Calculated properties

LDA+SOC predicts that ScFeBC (P4/nmm, no. 129) has a net moment of 0.40 μB per atom.